Hf5Fe4Ge (P4/mmm) was studied in DFT (PBEsol), where its DOS near EF (about ±0.2 eV) equals 0.471 states/eV per atom. Within r²SCAN+SOC, BaAu2 (Imma) (on the lattice of BaHg2) is found to have a DOS near EF (about ±0.4 eV) of 0.346 states/eV per atom. Within PET-OMat-S (machine-learned potential), Ni3Ge (P6_3/mmc) is found to have a formation energy of -0.25 eV atom⁻¹. Experimentally, Ni3Ge (Pm-3m) has a formation enthalpy of -117 kJ/mol, or -0.303 eV/atom. Ta2Ir5Co (Amm2) (under biaxial strain of +0.5% in the (001) plane) was studied in DFT (PBEsol), where its DOS near EF (about ±0.2 eV) equals 0.468 states/eV per atom, its E(ε) − E(0) equals 1.450 meV/atom and its average of the two in-plane principal stresses (tension taken as positive) equals 3.371 GPa. Al4InGaP4As2 (Cm) was studied in HLE17, where its me* equals 0.17 m_e. Within DFT (PBEsol), Nb3ZnIn2 (P4/mmm) is found to have a modulus of rigidity (Hill average) of 59.70 GPa, a Hill Young's modulus EH of 158.1 GPa, a c11 of 284.2 GPa, a c12 of 69.91 GPa, a c13 of 105.7 GPa and a c33 of 217.5 GPa. Within DFT (r2SCAN), Zr2TiS6 (P-31m) is found to have a directional harmonic mean hole mass ⟨1/mh*⟩⁻¹ of 0.698 m_e. Within hybrid DFT (HSE06), MgRuO4 (I4_1/amd) is found to have an optical absorption threshold at 10 per micron of 2.579 eV, a reflectivity R(λ = 589 nm) of 17.05 %, an index of refraction n for 589 nm light of 2.406, an Im(ñ) at 589 nm of 0.001, an index of refraction n for 193 nm light of 2.329 and an Im(ñ) at 193 nm of 1.092. NiPd5C2 (C2) was studied in hybrid DFT (HSE06), where its DOS near EF (about ±0.2 eV) equals 0.288 states/eV per atom. Within PET-OMat-S (machine-learned potential), IrRh5Al8 (P2/m) (under biaxial strain of +1.5% in the (001) plane, other dimensions fixed) is found to have an E(ε) − E(0) of 7.185 meV/atom and an average of the two in-plane principal stresses (tension taken as positive) of 4.917 GPa. MgLi4P2 (Cmmm) was studied in r²SCAN+D3(BJ), where its mass per unit volume equals 1.706 g/cm^3, its ⟨dNN⟩ equals 2.413 Å, its unit-cell edge length a equals 3.827 Å, its unit cell dimension b equals 15.09 Å, its cell parameter along the c axis equals 3.845 Å and its average distance from the Mg site to its 16 nearest neighbors equals 3.048 Å. Within hybrid DFT (HSE06), Sr2Ir (Fm-3m) is found to have a calculated electronic band gap of 0.00 eV. C6Cl6 (P2_1/c) (under biaxial strain of -0.5% in the (100) plane) was studied in rVV10, where its me* equals 0.73 m_e. RuCo3GeSi3 (R3) was studied in DFT (LDA) (remark: doubtful: the smearing may have much effect on the result), where its magnetic moment equals 0.00 μB per atom. Within vdW-DF2, ScCr4C4 (I4/m) (remark: doubtful: it includes the strain energy of another functional's geometry) is found to have a formation energy of -0.20 eV atom⁻¹. Pb2LaNbO6 (C2/m) was studied in MACE-MPA-0 (machine-learned potential), where its formation energy equals -2.37 eV atom⁻¹.